Computed values

Task: estimate the ωB97M-V without VV10//ωB97X-D3(BJ) result for gaseous ZrCl3(OEt) (name: trichloro(ethoxo)zirconium).
Answer: permanent electric dipole moment 3.69 D